First-principles data

Formula; Space group; Functional; Average volume per atom [Å3/atom]
orthorhombic Co4HfTaSi4; Cmmm; MACE-MPA-0 (machine-learned potential); 13